Crystal  Symmetry  Functional  Result
Ti6MnIr5  Cmmm  r²SCAN  orbital-resolved DOS at EF for Ti 3d (eV⁻¹ per Ti atom) 0.93; orbital-resolved DOS at EF for Mn 3d (eV⁻¹ per Mn atom) 0.54; orbital-resolved DOS at EF for Ir 5d (eV⁻¹ per Ir atom) 0.33
Ag₃RhF₇  #8  r²SCAN  orbital-resolved DOS at EF for Ag 4d (eV⁻¹ per Ag atom) 0.86; orbital-resolved DOS at EF for Rh 4d (eV⁻¹ per Rh atom) 1.65; orbital-resolved DOS at EF for F 2p (eV⁻¹ per F atom) 0.27
Hf₂In  #194  r²SCAN  orbital-resolved DOS at EF for Hf 5d (eV⁻¹ per Hf atom) 1.31; orbital-resolved DOS at EF for In 5s (eV⁻¹ per In atom) 0.029; orbital-resolved DOS at EF for In 5p (eV⁻¹ per In atom) 0.23
Zr₂Co₃Cu₄  #69  r²SCAN  orbital-resolved DOS at EF for Zr 4d (eV⁻¹ per Zr atom) 0.79; orbital-resolved DOS at EF for Co 3d (eV⁻¹ per Co atom) 0.65; orbital-resolved DOS at EF for Cu 3d (eV⁻¹ per Cu atom) 0.093